Crystal  Symmetry  Case  Functional  Remark  Result
LiFeF6  No. 149  -  HSE06  doubtful: two programs disagree under PBEsol  largest local spin magnetic moment μ_spin 2.601 μ_B
SrBaO4  No. 5  in the SrCaO4 lattice  HSE06+BSE  -  lowest direct exciton binding energy 1.016 eV; n(589 nm) with excitonic effects 1.928
TaNb3Mo4  No. 47  under uniaxial strain of +0.8% in the [010] direction  HSE06  without LO-TO splitting  highest-frequency Γ mode without LO–TO splitting 259 1/cm
MnTlAl2  No. 139  -  PET-OMat-S (machine-learned potential)  not the ground state  wavenumber of the lowest-lying optical phonon at the Brillouin zone centre (negative if imaginary) 65.07 1/cm
Cu2Al3  No. 164  [11-20]–[0001] shear strain: +1.2%  PET-OMat-S (machine-learned potential)  -  wavenumber of the lowest-lying optical phonon at the Brillouin zone centre (negative if imaginary) 117.2 1/cm
LiAgPtSn  No. 216  -  LDA  -  wavenumber of the lowest-lying optical phonon at the Brillouin zone centre (negative if imaginary) 129.0 1/cm
ScCuSi  No. 194  -  r²SCAN  doubtful  wavenumber of the lowest-lying optical phonon at the Brillouin zone centre (negative if imaginary) -149.5 1/cm
NiSi2  Pnnm  -  PBEsol  -  wavenumber of the lowest-lying optical phonon at the Brillouin zone centre (negative if imaginary) 32.23 1/cm
Cd4SeTe3  No. 65  -  r2SCAN+SOC  doubtful: it includes the strain energy of another functional's geometry  formation energy -0.4 eV atom⁻¹
sinoite (Si2N2O)  -  under uniaxial strain of -1.5% in the [001] direction  PBEsol  -  calculated band gap 5.0 eV
NiAu2F8  No. 12  -  rVV10  -  magnetic moment per atom 0.2 μB per atom
MgCd2ZnTe4  No. 160  -  SG4  doubtful: it includes the strain energy of another functional's geometry  formation energy -0.4 eV atom⁻¹
Cd4Hg2Se2TeS3  No. 5  -  SevenNet-0+D3(BJ) (machine-learned potential)  -  volume per atom 28 Å³/atom
Mg4AlSn  No. 123  -  PBEsol  -  (ρλ)_ab 18.79 10⁻¹⁶ Ω m²; ρλ along the c-axis 20.42 10⁻¹⁶ Ω m²; Poisson's ratio (Hill) 0.265; aggregate compressional wave velocity VP 5.196 km/s; speed of sound (shear waves, polycrystal) 2.940 km/s; Debye temperature from elastic constants 333.6 K
K2Zn2AsSb  No. 187  -  PBE0  -  volume per atom 29 Å³/atom
MoFe5  C2/m  -  r²SCAN  doubtful  formation energy 0.1 eV atom⁻¹
LaYCu4  F-43m  on the lattice of LaYRu4  WC  -  density of states within about 0.2 eV of the Fermi energy 1.039 states/eV per atom
SrCd2PtPb  No. 107  -  LDA  -  density of states within about 0.2 eV of the Fermi energy 0.551 states/eV per atom
LaRuBN  No. 129  -  MACE-MPA-0 (machine-learned potential)  -  formation energy -1.0 eV atom⁻¹
Zn2PtAg  No. 123  -  r²SCAN  -  ρλ along the c-axis 17.14 10⁻¹⁶ Ω m²
Tl2ZnSiTe4  No. 121  -  HSE06  -  electron effective mass 0.42 m₀
Mn5Ni  P-62m  -  MACE-MPA-0 (machine-learned potential)  -  volume per atom 11 Å³/atom
Pd3NaAg2O6  No. 10  -  r²SCAN  -  wavenumber of the lowest-lying optical phonon at the Brillouin zone centre (negative if imaginary) 92.26 1/cm
CaCu2Sn2  No. 12  under uniaxial strain of -1% in the [001] direction  HSE06  -  volume per atom 21 Å³/atom
CuHSe  No. 2  -  r2SCAN+D3(BJ)  -  density of states within about 0.2 eV of the Fermi energy 0.598 states/eV per atom
wurtsalt ZnZrN2  No. 156  pressurized to 5 GPa  HSE06  -  calculated minimum vertical band gap 3.910 eV
In5NP4  No. 82  -  GFN1-xTB (tight binding)  -  bulk modulus B0 67 GPa
Cu2CdSiSe4  Pmn21  +6.75% shear strain between [100] and [001]  TASK  -  calculated minimum vertical band gap 1.355 eV
Hf4Ta4Se3S  No. 107  -  rVV10  -  bulk modulus B0 75 GPa
Cd2Mg2SeTe3  P3m1  +1.5% shear strain between [1-100] and [11-20]  HISS+SOC  -  calculated minimum vertical band gap 2.052 eV
SrGeF6  No. 225  -  SevenNet-0 (machine-learned potential)  -  volume per atom 19 Å³/atom
Mg2NbPd3  No. 123  -  r²SCAN  -  unit-cell parameter a 2.943 Å; unit-cell parameter c 10.90 Å; density 8.101 g/cm³; mean NN distance 2.746 Å; shortest Mg nearest-neighbour distance 2.725 Å; longest center-to-vertex distance in the Mg coordination polyhedron 2.943 Å